monoclinic Ca1 O6 Ti2 Y1 in P2_1 | r2SCAN+U | bulk modulus: 186 GPa
hexagonal Ca1 Te1 in P6_3/mmc | r2SCAN | bulk modulus: 40 GPa [expt.: Ca1 Te1 (NaCl type, Fm-3m): bulk modulus 42 GPa (mean cation polyhedral modulus, equals crystal's by symmetry)]